DFT results

[r²SCAN] ZnO (P63mc) with Tl on 1.39% of the Zn sites (5.9×10²⁰ cm⁻³), periodic array of neutral dopants, at the undoped r2SCAN lattice, no spin-orbit coupling (remark: not checked against measurements; its carriers are neither clearly free nor bound): mean energy of the majority-spin Tl s level in the conduction band (above the valence band edge) = 1.37 eV, bottom of the majority-spin Tl s level in the conduction band (above the valence band edge) = 1.31 eV, top of the majority-spin Tl s level in the conduction band (above the valence band edge) = 1.45 eV, filling of the majority-spin Tl s level in the conduction band = 86 %, share on Tl of the majority-spin Tl s level in the conduction band = 29 %